At the r²SCAN level, LiMnAs (001) (P4/nmm, #129) (remark: may be polar) shows a surface energy of 1.34 J/m2.

At the r²SCAN level, the (102) surface of MgZn3Se4 (I-42m) shows a surface energy of 0.44 J/m2.